Simulation summary

| Compound | Symmetry | System | Method | Result |
|---|---|---|---|---|
| Na4ZrCO6 | C2 | (100) surface, 14.0 Å film | GGA-PBE | electron affinity 1.5 eV |
| delta-CsPbI3 | Pnma | (010) face, 7.1 Å thick | GGA-PBEsol | surface formation energy 0.2 J/m² |
| Cs2K2Ag2SbBi | Pm | - | r²SCAN+rVV10 | electron effective mass 0.22 mₑ |
| tetragonal TiH2 | - | - | r²SCAN | DOS near E_F (about ±0.4 eV) 0.367 states/eV per atom |
| HSnPO3 | Cc | two-dimensional structure, number of layers: 1 | r²SCAN+rVV10 | calculated smallest valence-to-conduction band gap at the same k-point 4.531 eV |
| TiSiC2 | P3m1 | (11-20) face, 8.0 Å thick | GGA-PBE | calculated smallest valence-to-conduction band gap at the same k-point 0.852 eV |
| Sc2AlN3 | P-3m1 | (10-10) surface, 8.1 Å film | GGA-PBE | surface formation energy 2.9 J/m² |
| MoRe3S4Te4 | R3m | - | r²SCAN | a-axis length 7.138 Å; lattice parameter c 17.86 Å |
| BeOs2Si | Fm-3m | (110) face, 6.1 Å thick | GGA-PBEsol | nearest-neighbor distance averaged over all atoms 2.438 Å; vertical distance between the film's topmost and bottommost nuclei 4.135 Å; shortest interatomic distance d_min 2.399 Å |
| HfNbAlC | P-3m1 | Sc(Hf) center, dopant: Sc, 12.5% | GGA-PBE | DOS near E_F (about ±0.4 eV) 0.356 states/eV per atom |
| CdI2-type HfS2 | - | two-dimensional structure, 3-layer stack | PBE+D3(BJ) | VBM depth below vacuum 6.3 eV |
| MoSiC2 | P6_3mc | neutral V(Mo) center, 32-atom simulation cell | GGA-PBEsol | mean outward displacement of first-shell atoms from the defect site 0.135 Å; maximum host-atom displacement Δr_max 0.165 Å |